DFT (PBE) gives Al2 La1 Lu1 O6 (space group #51) (Pmma ordering, 33% unlike pairs) an energy relative to the Imm2 order of 5.787 meV/atom.
r2SCAN meta-GGA gives As1 Ga3 Sb2 (space group #8) (atomic ordering with Cm symmetry) (remark: doubtful: it includes the strain energy of another functional's geometry) an energy relative to the Imm2 order of 0.081 meV/atom.
BLYP predicts that C1 Hf1 N2 Ti2 (space group #12) (remark: doubtful: it includes the strain energy of another functional's geometry) has an energy relative to the Imm2 order of -4.846 meV/atom.
PBEsol0 gives Ga1 In1 N3 Sc1 (space group #15) (remark: doubtful: it includes the strain energy of another functional's geometry) an energy relative to the Imm2 order of -1.193 meV/atom.
r2SCAN+rVV10 gives Hf1 N4 Nb3 (space group #25) (remark: doubtful: it includes the strain energy of another functional's geometry) an energy relative to the Imm2 order of 1.026 meV/atom.
DFT (PBE) gives Hg1 Mg1 Te3 Zn1 (space group #20) (remark: doubtful: it includes the strain energy of another functional's geometry) an energy relative to the Imm2 order of 0.651 meV/atom.
SCAN gives Cd1 Se2 Sn2 Te1 (space group #15) (C2 ordering, 56% unlike pairs) (remark: doubtful: it includes the strain energy of another functional's geometry) an energy relative to the Imm2 order of -5.735 meV/atom.
PBE+D3 predicts that ordered In0.4Ga0.4Al0.2N (space group #20) (remark: doubtful: it includes the strain energy of another functional's geometry) has an energy relative to the Imm2 order of -1.000 meV/atom.
DFT (PBEsol) gives MgZn2S3 (space group Cc) (remark: doubtful: it includes the strain energy of another functional's geometry) an energy relative to the Imm2 order of -0.337 meV/atom.
r2SCAN+rVV10 gives ordered Sc0.6In0.2Al0.2N (space group #15) (remark: doubtful: it includes the strain energy of another functional's geometry) an energy relative to the Imm2 order of -16.71 meV/atom.
DFT (PBEsol) predicts that AlZrTaC3 (space group C2/c) (remark: doubtful: it includes the strain energy of another functional's geometry) has an energy relative to the Imm2 order of 7.283 meV/atom.
GFN1-xTB (tight binding) gives Al2 Ga1 P3 (space group #9) an energy relative to the Imm2 order of -0.222 meV/atom.
RPBE gives Au1 In2 Sb3 (space group #9) (remark: doubtful: it includes the strain energy of another functional's geometry) an energy relative to the Imm2 order of 0.662 meV/atom.
DFT (PBE) predicts that ordered Ba0.5Sr0.5RuO3 (space group #51) (Pmma ordering, 67% unlike pairs) (remark: doubtful: it includes the strain energy of another functional's geometry) has an energy relative to the Imm2 order of 21.44 meV/atom.
SevenNet-l3i5 (machine-learned potential) predicts that Cu2 Ge1 Se3 (space group #9) has an energy relative to the Imm2 order of 0.531 meV/atom.
r2SCAN0 predicts that Al2 Ga1 Sb3 (space group #9) (remark: doubtful: it includes the strain energy of another functional's geometry) has an energy relative to the Imm2 order of -0.016 meV/atom.